First-principles data

Crystal, Symmetry, Case, Functional, Remark, Decrease in the lattice contribution to the thermal conductivity at 300 K [%], Extra thermal resistivity at T = 300 K [m K/kW]
corundum-type gallium oxide, -, "Zn at an interstitial site, +2 charge state, 1 × 10²⁰ defects per cm³, excluding scattering by free carriers, isotropic average", r2SCAN + T-matrix and Boltzmann transport, this method missed its lab check on dopants that give free carriers; the defect's scattering is probably a little low, 20, 15
4H-SiC, P63mc, "Er on Si's site, 4H polytype, quasi-cubic (k) Si site, charge +1, 2 unpaired electrons, no free-carrier scattering, 1e20 defects/cm³, averaged over directions", r2SCAN + T-matrix and Boltzmann transport, "this method missed its lab check on dopants that give free carriers; the defect's scattering is probably a little low; leaves out scattering by the defect's spin or reorientation; rough, as its electronic state depends on the k-points; sensitive to a small gap between the defect's levels", 72, 5.9
bixbyite indium oxide, -, "Ba incorporated on the In sublattice, 1 × 10²⁰ cm⁻³ defects in the -1 charge state on S6 indium sites, excluding phonon scattering by free carriers", r2SCAN + T-matrix and Boltzmann transport, this method missed its lab check on dopants that give free carriers; the defect's scattering is probably a little low, 25, 25
alpha-alumina, R-3c, "Fe at an interstitial site, defect conc. 1E20/cm3, q = +1, 3 unpaired e⁻, directional avg., excl. free-carrier scattering", HSE06 (partly with r2SCAN force constants) + T-matrix and Boltzmann transport, the same calculation in r2SCAN missed its lab check on dopants that give free carriers; the defect's scattering is probably a little low; leaves out scattering by the defect's spin or reorientation, 28, 10
aluminum antimonide, -, "Mg at an interstitial site, net charge +2 per defect, number density 1 x 10^20/cm^3, scattering by free charge carriers excluded", PBEsol (partly with r2SCAN force constants) + T-matrix and Boltzmann transport, the same calculation in r2SCAN missed its lab check on dopants that give free carriers; the defect's scattering is probably a little low, 29, 10
m-zirconia, -, "vacancy on the O sublattice, threefold-coordinated O site, neutral charge state, defect concentration 1×10²⁰ cm⁻³, directionally averaged", HSE06 (partly with r2SCAN force constants) + T-matrix and Boltzmann transport, the same calculation in r2SCAN missed its lab check; the change in the bonds probably reaches beyond the atoms calculated; the host's anharmonic force constants fit less well than usual; a lower structure may have been missed; this charge state may not be the stable one, 9.9, 10
gallium arsenide, -, "Ta incorporated on the Ga sublattice, net charge +2 per defect, number density 1 x 10^20/cm^3, scattering by free charge carriers excluded", PBEsol (partly with r2SCAN force constants) + T-matrix and Boltzmann transport, "the same calculation in r2SCAN missed its lab check on dopants that give free carriers; the defect's scattering is probably a little low; from a small supercell, whose images affect the defect strongly", 52, 31